Computed values

GGA-PBE predicts that Br1 Cu1 H1 Li1 in R3m has an electron effective mass of 0.28 m_e.

WC gives MgS in P63mc (at 4.5 GPa) a computed smallest direct gap of 3.628 eV.

Tersoff (force field) gives Ge1 Si1 in P-6m2 (at 1 GPa) a volume of 21.0 Å³/atom.

GGA-PBE gives Ge2 Ni2 Pd1 Pt1 Si2 in Pm (remark: doubtful: it includes the strain energy of another functional's geometry) a formation energy of -0.43 eV/atom.

r²SCAN predicts that Cd1 S2 Zn1 in R3m has an electron effective mass of 0.17 m_e.

GGA-PBEsol gives HgCuO in Cmme (on the lattice of InCuO) a mean distance to the nearest neighbour of 1.988 Å and a mean distance from the Hg site to its 2 nearest neighbours of 2.345 Å.

GGA-PBE gives HZO in P-4m2 ((001) biaxial strain, ε = -0.8%) a volume of 11.1 Å³/atom.

GGA-PBEsol predicts that NbN in I41md (-2.25% biaxial strain in the (001) plane) (remark: doubtful: the gap is so narrow that the bands may be crossed or inverted) has a computed band gap of 0.03 eV. Measurements on unstrained NbN (δ, cubic, Fm-3m) find a band gap of 0 eV (a metal, no gap).